At the DFT (LDA) level, NiPtSr2O6 (R-3) (remark: doubtful: it includes the strain energy of another functional's geometry) shows a ΔH_f of -1.99 eV per atom.
According to DFT-r2SCAN, the Tl4CsI5(100) surface (Immm) (9.9 Å film) has an E_vac − E_CBM of 2.20 eV.
At the DFT-PBEsol level, the Zn2RuSc2(101) surface (I4/mmm) (9.4 Å film) shows a calculated VBM–CBM gap of 0.00 eV.
According to DFT-r2SCAN, the (100) surface of In4GaAs5 (I-4) (14.2 Å film) has an E_vac − E_CBM of 3.79 eV.
According to DFT-r2SCAN, the Ag3Au3Mg2(010) surface (Immm) (9.6 Å film) has a mean distance to the closest neighbouring atom of 2.759 Å, a separation of the film's two opposite outermost atomic planes of 7.804 Å and a shortest interatomic distance of 2.642 Å.
At the DFT-HSE06 level, Ni substituting for Cu in KCuS (Pnma) (1 in 8) shows an a-axis length of 10.75 Å, a unit-cell parameter b of 5.378 Å, a c lattice constant of 6.288 Å, an avg. dopant–NN distance (2 neighbors) of 2.154 Å and a change in average atomic volume of 0.003 %.
At the rVV10 level, a sheet of SrBi2O4 (R-3m) (1 layer) (remark: doubtful: two programs disagree under rVV10) shows an electron band mass of 2.39 m_0.
According to r²SCAN+rVV10+SOC, V_Sb^0 in ZrHfSbAs (P63mc) (32-atom cell, from the pure elements) (remark: doubtful: it includes the strain energy of another functional's geometry) has a formation enthalpy of 4.02 eV.
According to r²SCAN+rVV10, Mn3Se4Te2 (P3m1) has an a-axis length of 3.671 Å and a c lattice constant of 17.42 Å.
At the MS-PBEl level, the (110) surface of TiNbMo2 (Fm-3m) (8.9 Å film) (remark: doubtful: it includes the strain energy of another functional's geometry) shows an E_surf of 2.44 J m-2.
At the DFT-r2SCAN level, Ca4GeTe5 (I4/mmm) shows a mean atomic volume of 31.5 A^3/atom.
At the DFT (LDA) level, a sheet of TiHf3S5Se3 (Cm) (1 layer) (remark: doubtful: it includes the strain energy of another functional's geometry) shows a ΔH_f of -1.41 eV per atom.
At the DFT-HSE06 level, Sn_Ga (site 5 of 6) in Ga6N4PAs (P3m1) (1 in 18) shows a calculated E_gap (HOMO-LUMO) of 0.000 eV.
According to PBEsol+DMFT, a (10-10) film of Ga3MnCa3Ge2 (about 12 Å thick (on the ordered crystal's own axes)) has a highest long-lived on-site d-electron moment in the paramagnetic (PM) phase of 3.222 μB and a largest instantaneous d-shell magnetic moment of 3.401 μB.
According to DFT-PBEsol, the BiSO3F(110) surface (P21/m) (7.6 Å film) has an E_surf of 0.31 J m-2.
At the DFT-r2SCAN level, GaInHf6N (F-43m) shows an electronic density of states near the Fermi level (within about 0.4 eV) of 0.731 states/eV per atom and an enthalpy of mixing ΔH_mix from the Fm-3m end members Hf6In2N and Hf6Ga2N of 8.384 meV/atom.
According to MEAM (force field), the CuCo4(10-11) surface (R-3m) (8.5 Å film) has an E_surf of 2.03 J m-2.
According to DFT-HSE06, CaBa3Se4 (Cmmm) has a calculated VBM–CBM gap of 2.79 eV.
At the DFT-PBEsol level, the Sn3TiSr(11-20) surface (P63/mmc) (6.9 Å film) shows an electronic density of states near the Fermi level (within about 0.2 eV) of 1.033 states/eV per atom.
At the rev-vdW-DF2 level, PtIrLa3 (C2/m) shows an electronic density of states near the Fermi level (within about 0.4 eV) of 0.726 states/eV per atom.
According to HISS, the Al2GaInN4(010) surface (C2/m) (7.5 Å film) has an ionization potential of 5.12 eV.
At the HISS level, a sheet of CaPS3 (R-3) (4 layers) shows an E_vac − E_CBM of 3.53 eV.
According to v2-sregTM, the Pt5Ir4(100) surface (I4/mmm) (8.2 Å film) has an electronic density of states near the Fermi level (within about 0.2 eV) of 1.526 states/eV per atom.
At the DFT-r2SCAN level, the Ir2BaAs2(100) surface (I4/mmm) (4.0 Å film) shows a mean distance to the closest neighbouring atom of 2.556 Å, a separation of the film's two opposite outermost atomic planes of 3.424 Å and a shortest interatomic distance of 2.355 Å.
At the DFT-HSE06 level, Li_Mg (12-fold site) in CuScMg2 (C2/m) (1 in 16) shows a ΔE_sub of 0.30 eV.
At the vdW-DF3-opt1 level, Se_O (site 1 of 2) in nine-layer rhombohedral RuBaO3 (1 in 18) shows an electronic density of states near the Fermi level (within about 0.4 eV) of 0.601 states/eV per atom.
At the SCAN+rVV10 level, a neutral Ga vacancy (site 4 of 4) in InGa4Al3N8 (Pm) (64-atom cell, from the pure elements) (remark: doubtful: it includes the strain energy of another functional's geometry) shows a formation enthalpy of 7.36 eV.
At the DFT-PBEsol level, the Cu2CaP2(100) surface (P4/nmm) (4.0 Å film) shows an E_surf of 0.88 J m-2.
According to DFT (LDA), the Al5PtIr4(110) surface (P4/mmm) (4.1 Å film) has an electronic density of states near the Fermi level (within about 0.2 eV) of 0.603 states/eV per atom.
At the SCAN+rVV10 level, In3Au2 (P-3m1) shows an electronic density of states near the Fermi level (within about 0.4 eV) of 0.333 states/eV per atom.
According to TM, B_C (next to 3 Ta and 3 V) in VTaHfC2 (R3m) (1 in 14) (remark: doubtful: it includes the strain energy of another functional's geometry) has a ΔE_sub of 0.48 eV.
At the PET-OMat-S (machine-learned potential) level, Ca2GeS4 (Fddd) shows a mean atomic volume of 25.4 A^3/atom.